Computed values

| formula | symmetry | system | theory | remark | result |
|---|---|---|---|---|---|
| B2 CoAl | Pm-3m | (110) surface, 4.0 Å film | DFT (PBE) | - | work function Φ 4.72 eV |
| Si₃GeSn₂(100) | Imm2 | 8.2 Å film, hydrogen-capped | r2SCAN meta-GGA | - | ionization potential (IP) 4.55 eV |
| FeNi₂O₄ | I4₁/amd | - | DFT (PBE) | doubtful | N(E) within ~0.4 eV of EF 0.813 states/eV per atom |
| Y₂TaNbO₈ | C2 | neutral Nb vacancy (V_Nb), 48-atom cell | DFT (PBEsol) | - | computed largest Eg near the Fermi energy 2.863 eV; computed electronic gap between occupied and empty levels 0.262 eV |
| BaSeS | Cc | (010) surface, 4.8 Å film | PET-OMat-S (machine-learned potential) | - | γ_surf 0.34 J/m² |
| CaPd₅ | P6/mmm | under +1.6% of biaxial strain in the (0001) plane | DFT (PBE) | - | N(E) within ~0.4 eV of EF 0.833 states/eV per atom |
| L12 AgPt₃ | - | - | WC | - | N(E) within ~0.2 eV of EF 0.906 states/eV per atom; average vF 4.334 10⁵ m/s |
| MoRu | P6̄m2 | neutral Ru vacancy (V_Ru), under +1.2% of biaxial strain in the (0001) plane, 36-atom cell | DFT (PBEsol) | - | N(E) within ~0.4 eV of EF 0.987 states/eV per atom |